First-principles data

With LAK on r²SCAN geometries, we obtain for an In atom (with a share of the trapped electrons; neighbours O at 2.06, 2.22, 2.23, 2.29 and 2.53 Å; nearest metal In at 2.82 Å; 2.01 Å from the defect) at an O vacancy (charge 0; the missing O was bonded to 3 In and 1 Ga; nearest metals In at 1.9 Å, In at 2.0 Å, In at 2.5 Å, Ga at 2.5 Å and Ga at 2.9 Å) in amorphous-phase InGaZnO$_{4}$ (remark: such values missed their lab check, which had only other elements; a learned potential made the glass) an indium-115 quadrupolar coupling C_Q of 160 MHz and a quadrupole asymmetry parameter η of 0.80.